First-principles data

PET-OMAD-S (machine-learned potential) gives tetragonal BaZn$_2$InSn [P4/nmm, No. 129] a wavenumber of the lowest-lying optical phonon at the Brillouin zone centre (negative if imaginary) of 18.62 cm^-1. DFT-PBEsol predicts that rhombohedral La$_3$Y$_2$ [R-3m, No. 166] has a wavenumber of the lowest-lying optical phonon at the Brillouin zone centre (negative if imaginary) of 31.09 cm^-1. DFT (LDA) predicts that trigonal MoVC$_2$ [P-3m1, No. 164] has a wavenumber of the lowest-lying optical phonon at the Brillouin zone centre (negative if imaginary) of 202.8 cm^-1. DFT-PBEsol predicts that NiCu3Al3 [R3m] has a wavenumber of the lowest-lying optical phonon at the Brillouin zone centre (negative if imaginary) of 63.62 cm^-1. rigid-ion Morse (force field) gives tetragonal Sr$_4$CaO$_5$ [I4/m, No. 87] a wavenumber of the lowest-lying optical phonon at the Brillouin zone centre (negative if imaginary) of 126.1 cm^-1. MACE-MPA-0 (machine-learned potential) gives CaY5Ru4 [P4/mmm] a wavenumber of the lowest-lying optical phonon at the Brillouin zone centre (negative if imaginary) of 31.15 cm^-1. DFT-PBEsol predicts that CsNaHgTe2 [I-4m2] has a wavenumber of the lowest-lying optical phonon at the Brillouin zone centre (negative if imaginary) of 43.89 cm^-1. SevenNet-0 (machine-learned potential) gives orthorhombic Fe$_3$Al$_2$B$_2$ [Cmmm, No. 65] a wavenumber of the lowest-lying optical phonon at the Brillouin zone centre (negative if imaginary) of 128.1 cm^-1. PET-MAD-S 1.6+D3(BJ) (machine-learned potential) gives rhombohedral In$_5$NP$_4$ [R3m, No. 160] a wavenumber of the lowest-lying optical phonon at the Brillouin zone centre (negative if imaginary) of 38.41 cm^-1. DFT-PBEsol gives rhombohedral BaPdAg$_2$In$_4$ [R-3m, No. 166] a wavenumber of the lowest-lying optical phonon at the Brillouin zone centre (negative if imaginary) of 44.50 cm^-1. DFT-PBEsol predicts that orthorhombic Sr$_2$Au$_2$Al [Fdd2, No. 43] has a wavenumber of the lowest-lying optical phonon at the Brillouin zone centre (negative if imaginary) of 39.85 cm^-1. MACE-MPA-0 (machine-learned potential) gives tetragonal LaCoGeN [P4/nmm, No. 129] a wavenumber of the lowest-lying optical phonon at the Brillouin zone centre (negative if imaginary) of 80.17 cm^-1. SevenNet-l3i5+D3(BJ) (machine-learned potential) gives monoclinic Sn$_3$Ge$_2$S$_5$Se$_5$ [Cm, No. 8] a wavenumber of the lowest-lying optical phonon at the Brillouin zone centre (negative if imaginary) of 33.75 cm^-1. DFT-PBEsol gives In2GaAl2As5 [Imm2] a wavenumber of the lowest-lying optical phonon at the Brillouin zone centre (negative if imaginary) of 45.65 cm^-1. DFT-PBEsol gives trigonal SrMgIrO$_6$ [P312, No. 149] a wavenumber of the lowest-lying optical phonon at the Brillouin zone centre (negative if imaginary) of 108.0 cm^-1. DFT-PBEsol predicts that BaIrNiCu [R3m] has a wavenumber of the lowest-lying optical phonon at the Brillouin zone centre (negative if imaginary) of 49.25 cm^-1.